{"compound": "NbMoSSe3", "space_group": "No. 25", "system": "neutral point defect V_Nb (next to 6 Se), 24-atom supercell, elemental reference states", "method": "MACE-MPA-0 (machine-learned potential)", "remark": "doubtful: it includes the strain energy of another functional's geometry", "E_form [eV]": 4.26}
{"compound": "LiLaGe2", "space_group": "No. 62", "system": "neutral point defect V_Ge (4-fold site), 32-atom supercell, elemental reference states", "method": "r2SCAN+rVV10+SOC", "remark": "doubtful: it includes the strain energy of another functional's geometry", "E_form [eV]": 1.87}